With RPBE ΔSCF on r2SCAN+rVV10 geometries, we obtain for a surface Ru atom (bonded to 3 H and 9 Ru, and to N of the adsorbate; 0.1 Å above the adsorbate-free surface's top heavy atom) beside intact adsorbed 1,2,4-triazole on Ru(0001) slab with H adatoms in threefold fcc sites at full monolayer coverage (θ = 0.99 nm⁻²) (remark: its lab check passed, but had no case like this) a core-level Ru 3d5/2 binding energy (from the Fermi level, calibrated to one measured line) of 279.96 eV and a core-level Ru 3d5/2 binding-energy shift (relative to the substrate's own line) of -0.04 eV.